DFT results

DFT-r2SCAN gives a (0001)-oriented surface of MnAu$_3$ intermetallic in P6$_3$/mmc, No. 194 (7.0 Å thin film) (remark: not the ground state) a magnetic moment per atom of 1.18 μB per atom.